MoAl5 (space group R-3c, rhombohedral), Zr replacing Mo (Zr_Mo), 1 in 8 / DFT-HSE06 / substitution energy: 0.0 eV
In2NP (space group P3m1, trigonal), C replacing P (C_P) (site 1 of 2), 1 in 8 / BEEF-vdW (remark: doubtful) / substitution energy: 2.4 eV